Computed values

Compound & Symmetry & System & Theory & Remark & Result & experiment \\
\hline
Mn2CeGe4O12 & #125 & point defect Li_i & r²SCAN+U & may include the filling of a band & binding energy of a single interstitial Li atom 2.70 eV; insertion voltage V$_{ins}$ (one Li atom added) 2.70 V & - \\
La$_5$PdSe$_4$ & I4/mmm & - & r²SCAN+rVV10 & - & density 6.61 g/cm^3; E$_{hull}$ (compound itself excluded from the hull) 38 meV atom⁻¹; cohesive energy per atom 5.59 eV/atom; D(E$_F$) 0.69 per eV per atom & - \\
Zr3BiN & Pm-3m & - & r²SCAN & - & calculated bandgap 0.0 eV & - \\
Cu$_2$HgSiSeS$_3$ & Cm & - & r²SCAN & - & calculated direct band gap 0.59 eV & - \\
Ag2HgSnTe4 & I-42m & - & r²SCAN+rVV10 & - & bulk modulus B 44 GPa & - \\
KAg7Cd16Ga8S32 & Cm & no spin & r²SCANh & - & average volume per atom 24 Å³/atom & - \\
Ti$_5$Si$_4$(101) slab & P4$_1$2$_1$2 & - & r²SCAN & - & E$_{surf}$ 2.1 J m⁻² & - \\
WMo$_2$O$_6$(210) slab & P4$_2$/mnm & - & r²SCAN+U & - & E$_{surf}$ 1.5 J m⁻² & - \\
Y4ZrN5 & Immm & - & r²SCAN & - & net magnetic moment μ 0.0 μB/atom & - \\
BaAgIn$_4$ & Cmcm & - & r²SCAN & - & average volume per atom 27 Å³/atom & - \\
Lu$_{31}$ScO$_{32}$(O$_2$)$_{16}$ & Cm & - & r²SCAN & - & average volume per atom 12 Å³/atom & - \\
black P & - & - & r²SCAN+rVV10 & - & density 2.61 g/cm^3; E$_{hull}$ (compound itself excluded from the hull) 0 meV atom⁻¹; cohesive energy per atom 3.55 eV/atom & density 2.69 g/cm³ (A17, 293 K), cohesive energy 3.43 eV per atom (black phosphorus) \\
CaMgGeO$_4$ & Pnma & V$_{Mg}^{0}$, Mg-rich growth conditions & r²SCAN & - & ΔE$_f$ 9.8 eV & - \\
spinel CuRh$_2$S$_4$(111) slab & Fd$\bar{3}$m & - & r²SCAN & - & E$_{surf}$ 1.0 J m⁻² & - \\
Si(CN$_2$)$_2$(221) slab & Pn$\bar{3}$m & - & r²SCAN+rVV10 & may be polar & E$_{surf}$ 1.3 J m⁻² & - \\
Sc$_6$Os$_7$Al$_{16}$ & Fm$\bar{3}$m & - & r²SCAN+rVV10 & - & density 7.23 g/cm^3; E$_{hull}$ (compound itself excluded from the hull) 8 meV atom⁻¹; cohesive energy per atom 5.65 eV/atom; D(E$_F$) 0.44 per eV per atom & - \\